* Ga2AlP2As (space group P3m1): PBEsol average volume per atom 21.0 Å³/atom
* GaAl2 (space group Cmcm, #63): PET-MAD-S 1.6 (machine-learned potential) average volume per atom 16.2 Å³/atom
* Hf4Zr3Sn (space group Pmm2, #25), [010] axis strained uniaxially by -1.5%: MACE-MPA-0 (machine-learned potential) average volume per atom 22.5 Å³/atom
* CaTi2S4 (space group Fd-3m): PET-OMat-S (machine-learned potential) average volume per atom 22.0 Å³/atom